{"compound": "LiSbO3", "space_group": "R-3", "system": "temperature: 300, carriers: electrons, doping: 19", "method": "strained cells' stresses (r²SCAN+rVV10)", "longitudinal modulus used as AMSET input [GPa]": 131}